Computed values

Task: estimate the DFT (r2SCAN) result for an O atom (bonded to 2 Ga and 1 Zn; to 2 Ga and 2 Zn without the defect; 3.65 Å from the defect) at an O vacancy holding two H (charge +2; as one H on metal and a hydroxyl; the missing O was bonded to 3 Ga; nearest metals Ga at 1.6 Å, Ga at 2.1 Å, Ga at 2.7 Å, Ga at 2.9 Å and In at 3.4 Å) in a-InGaZnO₄ (cooling rate 3 K/ps) (remark: such values missed their lab check; a learned potential made the glass; includes a lasting rearrangement of the glass).
Answer: ¹⁷O quadrupolar coupling constant C_Q 5.84 MHz and EFG tensor asymmetry 0.23